With r²SCAN, we obtain for orthorhombic Na2ZnBr4 (Pnma) (-0.75% biaxial strain in the (001) plane) a strain-induced change in total energy of 0.412 meV per atom and a half-trace of the in-plane stress tensor (compression negative) of -0.205 GPa.